Simulation summary

compound	system	theory	remark	result
α-cristobalite SiO2(101) with single silanols (one OH per surface Si) at 4.9 per nm²	reaction O-ZnMe* + H → O-Zn* + CH4 (ligand's removal by a hydrogen atom; following O-H* + ZnMe2 → O-ZnMe* + CH4; the grafted Zn is bonded to one O of the surface), lateral cell area of 1.63 nm²	r2SCAN+rVV10	not checked against measurements	adsorption energy before reaction (negative if bound) -0.03 eV; reaction energy with both reactants and products at infinite separation -1.47 eV; ΔE_rxn from the separated reactants to the adsorbed products, prior to desorption -1.62 eV; product desorption energy 0.15 eV
bare (111) surface of cubic bixbyite In2O3	etch step CF3I(g) → CF3 (on 1 O) + I (on 3 In) (CF3I breaking its C-I bond), 1.78 nm² slab model	HSE06-D3(BJ)//r2SCAN+rVV10	not checked against measurements	reactant adsorption energy (negative if bound) -0.85 eV; ΔE (separated reactants → product) -3.83 eV
otherwise H-covered Ge(001)-2×1	reaction H2O(g) → OH* + H* (dissociative adsorption; OH goes to the Sn atom and H to the Ge atom) at the two atoms of one dimer (bare Ge and bare Sn), 2.56 nm² cell	HSE06-D3(BJ)//r2SCAN+rVV10	not checked against measurements	adsorption energy before reaction (negative if bound) -0.54 eV; reaction energy ΔE, separated reactants → product -0.89 eV
H-covered Ge(001)-2×1	reaction AsH3(g) + H* → AsH2* + H2(g) (exchange with a surface group; the two bonds swap partners) at a surface Ge atom, lateral cell area of 2.56 nm²	HSE06-D3(BJ)//r2SCAN+rVV10	not checked against measurements	adsorption energy before reaction (negative if bound) -0.33 eV; reaction energy with both reactants and products at infinite separation -0.62 eV; ΔE_rxn from the separated reactants to the adsorbed products, prior to desorption -0.67 eV; product desorption energy 0.05 eV